DFT-r2SCAN predicts that tetragonal LiLa$_{2}$Pt$_{4}$Ge$_{3}$ in No. 115 has a spectral extent of optical hyperbolicity of 0.00 eV and a ⟨ε$_{2}$^inter⟩ (800–2500 nm) of 33.
DFT-r2SCAN predicts that orthorhombic Y$_{2}$Ga$_{3}$Sn$_{3}$ in No. 47 has a formation enthalpy of -0.47 eV atom⁻¹.